C2N2S3 (Pnma, no. 62), under an applied pressure of 8 GPa by HSE06+D3 -> calculated band gap 3.23 eV
LiCu2SbSe4 (I-42m, no. 121) by PBEsol -> calculated band gap 0.00 eV
Mg2TaS3 (P-3m1) by r2SCAN -> calculated band gap 0.00 eV
Ca6VSO7 (F-43m, no. 216) by PBEsol -> calculated band gap 0.00 eV
Cs2LiAgBr2Cl2 (Pmm2, no. 25) by LDA -> calculated band gap 2.18 eV
ordered Ti0.75Hf0.25S0.25Se1.75 (Cm, no. 8), at the lattice parameters of Sn3HfSSe7 by HSE06 (remark: doubtful: the cells may differ in a second way, such as a distortion that only some of them made, so their differences needn't come from the stated change) -> calculated band gap 0.89 eV
ScZrTaO6 (P42nm, no. 102), under an applied pressure of 20 GPa by PBEsol -> calculated band gap 3.58 eV
Co3Pd4Ni (Pmm2, no. 25), uniaxial strain ∥ [010]: +0.5% by HSE12s -> calculated band gap 0.00 eV
Ti3InN (Pm-3m), -1.6% uniaxial strain along [001] by MS-PBEl -> calculated band gap 0.00 eV
ordered ZnS0.8Te0.2 (I-4, no. 82) by v2-sregTM -> calculated band gap 2.01 eV
MoRuSi (P-6m2, no. 187), at the lattice parameters of MoRuGe by HSE06 -> calculated band gap 0.00 eV
AgZn5Ga4 (R-3m, no. 166) by r2SCAN -> calculated band gap 0.00 eV
DyInSe2 (R-3m, no. 166) by AM05+U (remark: doubtful: the run may have ended in a false, metastable or unconverged electronic or spin state) -> calculated band gap 0.00 eV
CoZn (P4/mmm) by PBEsol -> calculated band gap 0.00 eV
Ag4Cu5Al3 (P3m1, no. 156) by HSE06 -> calculated band gap 0.00 eV
Rb2K2AgAuSb2 (Pm, no. 6) by WC -> calculated band gap 1.07 eV
CsFeI2Br (C2/m, no. 12), spin-parallel state by HSE06 -> calculated band gap 2.60 eV
CoAu3Sn4 (P-3m1, no. 164) by PBEsol+DMFT -> calculated band gap 0.00 eV
C8H18N2O4 (C2/m, no. 12), under an applied pressure of 2 GPa by GW (G0W0@r²SCAN) -> calculated band gap 8.05 eV
AlPS2Se2 (P1) by HSE06 -> calculated band gap 2.81 eV
Fr2HfH6 (P-3m1, no. 164) by RS-DDH -> calculated band gap 4.13 eV
Sr2Cu3GaSn4 (P-4m2), on the lattice of Sr2Ag3GaSn4 by PBEsol -> calculated band gap 0.00 eV
Mn2IrZn2PtAl2 (P-4m2, no. 115) by PBEsol -> calculated band gap 0.00 eV
M-type lutetium tantalate, (100)-plane biaxial strain: +1% by PBEsol -> calculated band gap 3.90 eV
W2CrSe4Te2 (P3m1, no. 156), (0001)-plane biaxial strain: +0.75% by HSE06 -> calculated band gap 1.14 eV
Ti3Nb (Pmmn), +0.75% shear strain between [100] and [010] by r2SCAN -> calculated band gap 0.00 eV; vs experimental value: unstrained Ti3Nb (phase not stated): band gap = 0 eV (a metal, no gap)
PuCoC2 (Amm2, no. 38), +2.25% biaxial strain parallel to (001), zero out-of-plane strain by LDA -> calculated band gap 0.00 eV
Cs2SO3 (P-3m1, no. 164) by HSEsol -> calculated band gap 5.59 eV
ScNiO3 (Pnma, no. 62), spin-restricted by HSE06 -> calculated band gap 0.00 eV
Zr3S4Te2 (P3m1) by LDA -> calculated band gap 0.00 eV
Co2O3 (Ia-3), on the lattice of Mn2O3 by LAK -> calculated band gap 0.00 eV; vs experimental value: unstrained Co2O3 (phase not stated): band gap = 1.8 eV (approximate value)
Co2Pt2Ni3 (C2/m, no. 12), uniaxial strain ∥ [010]: +1.6% by HSE03 -> calculated band gap 0.00 eV